DFT results

| compound | symmetry | system | functional | remark | electron affinity (EA) [eV] |
|---|---|---|---|---|---|
| AgLaSrSe₃(100) surface | P2₁/m, monoclinic | 7.6 Å thick film | HISS+SOC | - | 3.27 |
| ZrGeO₄(010) surface | P2₁/c, monoclinic | 4.7 Å thick film | WC | - | 4.57 |
| TiZrI₄ | - | 2D sheet | r2SCAN+D3(BJ)-ATM | - | 3.98 |
| AgYSrSSe₂(110) surface | Cmcm, orthorhombic | 3.9 Å thick film | DFT-r2SCAN | - | 3.36 |
| AuSbTe | C2/c | (110) surface, 12.6 Å film | vdW-DF2 | - | 4.62 |
| Sn₃Nb₂S₁₀ | C2/m, monoclinic | 2D sheet, 1L | rVV10 | - | 5.73 |
| MgCaS₂ | - | (001)-oriented slab, ~8 Å thick, indexed on the ordered crystal's axes, outermost Mg replaced by Mn | DFT-r2SCAN | - | 2.61 |
| AsP₃ | Cm, monoclinic | 2D sheet, 4 layers thick | r2SCAN+D3(BJ) | doubtful | 5.14 |
| Au₅KCs₄(110) surface | P4/mmm, tetragonal | 8.8 Å thick film | DFT-PBEsol | - | 2.74 |
| Nb₃TeCl₇ | P3̄m1, trigonal | 2D sheet, 1L | DFT (LDA) | doubtful | 4.91 |
| CsAsH₂(010) surface | Cm, monoclinic | 11.9 Å thick film | SCAN+rVV10 | - | 1.51 |
| Tl₄CsI₅(100) surface | Immm, orthorhombic | 9.9 Å thick film | DFT-r2SCAN | - | 2.20 |
| AgKC₂(110) surface | P4/mmm, tetragonal | 14.9 Å thick film | TASK | - | 1.60 |
| AgS₂ | Fmmm, orthorhombic | 2D sheet, 2 layers thick | DFT (LDA) | - | 5.42 |
| TiK₂Br₄I₂(001) surface | C2/m, monoclinic | 18.7 Å thick film | rev-vdW-DF2 | - | 4.86 |
| Zn₄CdS₄Se(100) surface | I4̄m2, tetragonal | 7.8 Å thick film | r2SCAN+D4 | - | 3.63 |
| Hg₂MgSe₃(010) surface | Imm2, orthorhombic | 12.9 Å thick film | BEEF-vdW | - | 5.08 |
| SnAs | R3m, rhombohedral | 2D sheet, 2 layers thick | DFT (LDA) | - | 4.46 |
| CuAsF5 | C2/c | sheet, 1 layer | HSE06+D3 | not the ground state | 5.74 |
| BeGeN2 | - | (110) film, about 7 Å thick (on the ordered crystal's own axes), with Ca for the outermost Be | HISS+SOC | - | 1.16 |
| Ga₄ZnAs₄S(112̄0) surface | R3m, rhombohedral | 4.0 Å thick film | DFT-HSE06 | - | 3.38 |
| GaBAs₂(112̄0) surface | P3m1, trigonal | 3.7 Å thick film | SCAN | - | 4.18 |
| Al₅P₃Sb₂(100) surface | Imm2, orthorhombic | 6.1 Å thick film | DFT-r2SCAN | - | 5.01 |
| ZnPS₃ | - | neutral P vacancy (V_P) in a sheet, 30-atom supercell | DFT-HSE06 | doubtful | 4.57 |
| Zn₃Mg₂Se₄Te(112̄0) surface | R3m, rhombohedral | 4.1 Å thick film | HSEsol+SOC | - | 3.10 |
| Ag3PTe4 | Pmn21 | (110) surface, 11.3 Å film | BLYP | - | 3.93 |
| Zn₄HgS₃Te₂(112̄0) surface | R3m, rhombohedral | 4.1 Å thick film | HSE12 | - | 3.04 |
| RuKTeO₆(112̄0) surface | P312, trigonal | 10.4 Å thick film | DFT-PBEsol | not the ground state; doubtful | 5.68 |
| BeZn4S5 | I-4m2 | (100) surface, 3.7 Å film | DFT-PBEsol | - | 3.08 |
| AlGaSc₃N₅(010) surface | Imm2, orthorhombic | 6.6 Å thick film | vdW-DF-cx | - | 3.12 |
| ScAlTa2O8 | Cmmm | (100) surface, 9.7 Å film | HSEsol | - | 5.62 |
| Bi3InS6 | P21/m | (010) surface, 8.0 Å film | DFT-PBEsol | - | 4.26 |